Computed values

compound & case & method & remark & result \\
\hline
interstitial H near the interface of amorphous SiO2 on monolayer MoS2 & 0.4 Å into the monolayer MoS2 from interface 2, bonded to 1 O at charge +1, bonded to 1 S at charge -1 & HSE06+D3(BJ) & one site in one model & net spin magnetic moment in charge state -1 0.00 Bohr magnetons; nearest-neighbor distance of the H atom, to S, charge state -1 1.393 Å; IAO charge on the hydrogen atom (q = -1) 0.03 e \\
the reaction Mo(CH2CHCH2)Cp(CO)2* → Mo(CH2CHCH2)(CO)2* + (Cp)* on Mo(110) precovered with 9.1 NH per nm² & 1.75 nm² cell & harmonic transition-state theory on RPBE//rev-vdW-DF2 & the layer has a lower arrangement that the search missed; the layer rearranges into a higher form than its reference, and a lower one may exist; a lower path may have been missed; may be too fast, as any rise to the separated fragments isn't counted; DFT didn't follow the whole path; the reactant is unbound in this method, so this means little & log₁₀ of the forward rate constant k$_f$ (s⁻¹) at 200 °C -12.2; log₁₀ of the forward rate constant k$_f$ (s⁻¹) at 300 °C -7.6; log₁₀ of the forward rate constant k$_f$ (s⁻¹) at 400 °C -4.3 \\